DFT results

Task: estimate the vdW-DF3-opt2 result for PbGe₂S₃ (Cmc2₁).
Answer: density 5.44 g/cm³ and energy above competing phases 46 meV/atom

Q: What does r²SCAN+rVV10 give for Pd₂TlSe₃ (R3̄m)?
A: The density is 7.77 g/cm³, the energy above competing phases is 11 meV/atom and the cohesive energy is 3.66 eV/atom.